{"formula": "cubic Au2CoSn intermetallic", "sg": "Fm-3m, No. 225", "xc": "optB88-vdW", "remark": "not the ground state; doubtful: it includes the strain energy of another functional's geometry", "ΔHf [eV per atom]": 0.33}
{"formula": "triclinic Sr3LaTa2Fe2O12", "sg": "P1, No. 1", "case": "ferromagnetic order", "xc": "hybrid DFT (HSE06)", "remark": "doubtful: it includes the strain energy of another functional's geometry", "ΔHf [eV per atom]": -2.87}
{"formula": "VFe3", "sg": "Pm-3m", "xc": "RPA@PBEsol", "remark": "doubtful: it includes the strain energy of another functional's geometry", "ΔHf [eV per atom]": -0.01}
{"formula": "tetragonal Pd2AgSn intermetallic", "sg": "P4/mmm, No. 123", "xc": "TM", "ΔHf [eV per atom]": -0.43}
{"formula": "trigonal V2Sn3S6Se4", "sg": "P3m1, No. 156", "xc": "rev-vdW-DF2", "ΔHf [eV per atom]": -0.54}
{"formula": "cubic BaSrHgSn intermetallic", "sg": "F-43m, No. 216", "xc": "r²SCAN+rVV10", "remark": "doubtful: it includes the strain energy of another functional's geometry", "ΔHf [eV per atom]": -0.76}
{"formula": "monoclinic ScNbCoSi2 (scandium niobium cobalt silicide)", "sg": "C2/m, No. 12", "xc": "DFT (PBEsol)", "ΔHf [eV per atom]": -0.82}
{"formula": "monoclinic Os2Al3Ga intermetallic", "sg": "C2, No. 5", "xc": "vdW-DF3-opt1", "ΔHf [eV per atom]": -0.44}
{"formula": "trigonal NiAgCuAl5 intermetallic", "sg": "P3m1, No. 156", "xc": "DFT (r2SCAN)", "ΔHf [eV per atom]": -0.17}
{"formula": "orthorhombic Ni5B2 (nickel boride)", "sg": "Cmmm, No. 65", "case": "ferromagnetic order", "xc": "hybrid DFT (HSE06)", "remark": "doubtful", "ΔHf [eV per atom]": -0.12}
{"formula": "RhNiAl2", "sg": "Fm-3m", "xc": "DFT (r2SCAN)", "ΔHf [eV per atom]": -0.88}
{"formula": "orthorhombic Li2CdSiS2Se2", "sg": "Fmm2, No. 42", "xc": "hybrid DFT (HSE06)", "ΔHf [eV per atom]": -1.01}
{"formula": "pyrochlore scandium disilicate", "xc": "DFT (r2SCAN)", "ΔHf [eV per atom]": -3.41}
{"formula": "monoclinic Sb2STe2", "sg": "C2/m, No. 12", "xc": "MACE-MPA-0 (machine-learned potential)", "remark": "doubtful: it includes the strain energy of another functional's geometry", "ΔHf [eV per atom]": 0.00}
{"formula": "tetragonal CsCuC2 (cesium copper carbide)", "sg": "P42/mmc, No. 131", "xc": "hybrid DFT (HSE06)", "ΔHf [eV per atom]": 0.22}
{"formula": "stannite CCoTS", "xc": "PET-OMat-S (machine-learned potential)", "remark": "not the ground state", "ΔHf [eV per atom]": -0.33}
{"formula": "rhombohedral Cr5Al2C3 (chromium aluminum carbide)", "sg": "R-3m, No. 166", "xc": "DFT (r2SCAN)", "ΔHf [eV per atom]": -0.06}
{"formula": "rhombohedral Sn3ZnSe4 (tin zinc selenide)", "sg": "R-3m, No. 166", "xc": "DFT (r2SCAN)", "ΔHf [eV per atom]": -0.41}
{"formula": "monoclinic CoPt2PdSi4 (cobalt platinum palladium silicide)", "sg": "Pm, No. 6", "xc": "SevenNet-l3i5 (machine-learned potential)", "ΔHf [eV per atom]": -0.61}
{"formula": "ψ-Au3In2", "xc": "r²SCAN-L", "ΔHf [eV per atom]": -0.18}
{"formula": "rhombohedral TaV3O8 (tantalum vanadium oxide)", "sg": "R-3, No. 148", "xc": "DFT (PBEsol)", "ΔHf [eV per atom]": -2.36}
{"formula": "tetragonal Na2La2NCl5", "sg": "I4/mmm, No. 139", "xc": "r²SCAN+D3(BJ)", "ΔHf [eV per atom]": -1.99}
{"formula": "orthorhombic PbHfSe3 (lead hafnium selenide)", "sg": "Amm2, No. 38", "xc": "SCAN", "remark": "doubtful: it includes the strain energy of another functional's geometry", "ΔHf [eV per atom]": -0.91}
{"formula": "tetragonal Ba3V2O7 (barium vanadium oxide)", "sg": "I4/mmm, No. 139", "case": "ferromagnetic order", "xc": "SCAN+rVV10", "remark": "doubtful: it includes the strain energy of another functional's geometry", "ΔHf [eV per atom]": -3.09}
{"formula": "tetragonal TaRuCoGa intermetallic", "sg": "P-42m, No. 111", "xc": "MACE-MPA-0 (machine-learned potential)", "ΔHf [eV per atom]": -0.41}
{"formula": "hexagonal MnCN2 (manganese carbodiimide)", "sg": "P63/mmc, No. 194", "xc": "DFT (r2SCAN)", "remark": "not the ground state", "ΔHf [eV per atom]": -0.32}
{"formula": "monoclinic Pt2Ni intermetallic", "sg": "C2/m, No. 12", "xc": "DFT (PBEsol)", "ΔHf [eV per atom]": -0.05}
{"formula": "tetragonal Zr2WSi2 (zirconium tungsten silicide)", "sg": "P4/mbm, No. 127", "xc": "rev-vdW-DF2", "ΔHf [eV per atom]": -0.75}
{"formula": "monoclinic Na2HfCl4Br2", "sg": "C2/m, No. 12", "xc": "PET-OMat-S (machine-learned potential)", "ΔHf [eV per atom]": -1.87}
{"formula": "hexagonal MnIrP (manganese iridium phosphide)", "sg": "P-62m, No. 189", "xc": "optB88-vdW", "remark": "doubtful: it includes the strain energy of another functional's geometry", "ΔHf [eV per atom]": -0.36}
{"formula": "orthorhombic Y2TiFe3Ge4 (yttrium titanium iron germanide)", "sg": "C222, No. 21", "xc": "DFT (PBEsol)", "ΔHf [eV per atom]": -0.56}
{"formula": "hexagonal W4GeC2As", "sg": "P-6m2, No. 187", "xc": "AM05", "remark": "doubtful: it includes the strain energy of another functional's geometry", "ΔHf [eV per atom]": 0.13}